DFT results

crystal & symmetry & method & elastic constant (C46) [GPa] \\
\hline
monoclinic La$_3$Re$_2$O$_{10}$ & No. 12 & DFT-r2SCAN & -5.9 \\